DFT results

crystal & symmetry & functional & result \\
\hline
CaPO3F & C2/m & r²SCAN & E_hull (compound itself excluded from the hull) 33 meV atom⁻¹ \\
CuGaAl & P4/nmm & r²SCAN & calculated density 5.89 g/cm³; E_hull (compound itself excluded from the hull) 51 meV atom⁻¹; cohesive energy (E_coh) 3.56 eV per atom; density of states at the Fermi level 0.20 per eV per atom \\
TiTa2S6 & P-31m & r²SCAN & ΔH_f -1.3 eV per atom \\
YMo2Si2C & P4/mmm & r²SCAN & magnetic moment per atom 0.0 μB per atom \\